{"formula": "strontium tin fluoride (SrSnF₆)", "sg": "Fm3̄m", "case": "(110)-oriented surface, terminated by 2 F over SrSnF₂", "xc": "r²SCAN", "out-of-plane displacement of outer fluorine atoms (positive away from the slab centre) [Å]": -0.08}
{"formula": "C49 TiSi2", "sg": "Cmcm", "case": "dilute Se solute", "xc": "r²SCAN", "remark": "it replaces Si", "solution energy E_sol at solute saturation [eV]": 2.41, "volume change ΔV [Å³ per solute atom]": 6.5}
{"formula": "stannite-type Cu₂CoSiS₄", "case": "migration of the copper interstitial, ion charge: 1, path: the easiest", "xc": "r2SCAN on a learned potential's paths", "migration barrier [eV]": 0.22}
{"formula": "Al₀.₇₅Hf₀.₂₅B₂", "sg": "P6/mmm", "case": "random substitutional alloy", "xc": "r²SCAN", "cell volume per atom [Å³/atom]": 8.9}
{"formula": "ordered Ga₀.₅Al₀.₅P", "sg": "P4̄m2", "case": "gallium vacancy", "xc": "r2SCAN with HSE06 band edges", "remark": "further charges may be stable", "charge-state transition level (1+/3+) referenced to the VBM [eV]": 0.54, "charge-state transition level (1+/3+) under the CBM [eV]": 1.74, "charge-state transition level (1-/1+) referenced to the VBM [eV]": 0.99, "charge-state transition level (1-/1+) under the CBM [eV]": 1.29, "charge-state transition level (2-/1-) referenced to the VBM [eV]": 1.23, "charge-state transition level (2-/1-) under the CBM [eV]": 1.06}
{"formula": "(201)-oriented AsTeSe₄ surface", "sg": "C2/m", "case": "terminated by a half layer of Te over Se", "xc": "r2SCAN+rVV10", "out-of-plane displacement of outer tellurium atoms (positive away from the slab centre) [Å]": -0.18}
{"formula": "PbSe0.244S0.756", "sg": "Fm-3m", "case": "random alloy", "xc": "r2SCAN+rVV10", "E_mix [meV atom⁻¹]": 4.3, "solid-solution interaction parameter W [eV per shared site]": 0.046, "ρ_calc [g/cm3]": 7.74, "relative volume deviation from Vegard's law [%]": 0.1}
{"formula": "LiVO2(TeO3)", "sg": "P212121", "case": "V vacancy", "xc": "HSE06", "charge-state transition level (1-/0) referenced to the VBM [eV]": 1.64, "charge-state transition level (1-/0) under the CBM [eV]": 2.38, "charge-state transition level (3-/1-) referenced to the VBM [eV]": 2.29, "charge-state transition level (3-/1-) under the CBM [eV]": 1.73, "charge-state transition level (5-/3-) referenced to the VBM [eV]": 3.13, "charge-state transition level (5-/3-) under the CBM [eV]": 0.89}
{"formula": "iron oxide (FeO)", "sg": "C2/c", "case": "(101̄)-oriented surface, terminated by FeO over FeO", "xc": "r2SCAN+U", "surface energy σ [J m-2]": 0.75}
{"formula": "ScMg₃Au₂ intermetallic", "sg": "Pmc2₁", "case": "(001)-oriented surface, terminated by Mg over Sc", "xc": "r²SCAN", "E_vac − EF [eV]": 3.24}
{"formula": "bixbyite In₂O₃", "sg": "Ia3̄", "case": "zirconium substitutional on indium paired with a germanium substitutional on indium", "xc": "PBE0", "association energy for Ge_{In} (q = +1) + Zr_{In} (q = +1) → (Ge_{In}–Zr_{In}) (q = +2) (positive = bound) [eV]": -0.29}
{"formula": "(100)-oriented MoSb₂O₆ surface", "sg": "P1̄", "case": "terminated by Sb over O and O, from the bulk band edges", "xc": "HSE06", "E_vac − E_VBM [eV]": 6.27}